First-principles data

compound  system  functional  remark  result
tetragonal (P42/nmc) phase of HfO2 doped with Gd on 6.25% of cation sites, with 1.56% of the O sites vacant for charge compensation  film constrained in plane to the (001) net of the polar phase, biaxially strained by -2%, own lowest-energy orientation, alloy modeled by one Hf30Gd2O63 SQS  r²SCAN  the same calculation in r2SCAN+rVV10 missed its lab check; functionals disagree widely  average clamped static dielectric constant 57.5; static relative permittivity perpendicular to the film plane, strain held fixed, 4-fold axis lying in the plane 66.1; smallest principal static relative permittivity, strain-clamped 20.7; middle eigenvalue of the static dielectric tensor at fixed strain 43.0; highest principal static relative permittivity at constant strain 108.9
single Ni atom on freestanding pristine monolayer 1H-TaS2  -  r2SCAN+rVV10 on rev-vdW-DF2 geometries  not checked against measurements; assumes that the spin changes freely; noisy, as this method makes the sheet falsely magnetic  trans-sheet penetration energy barrier measured from the as-landed position 2.83 eV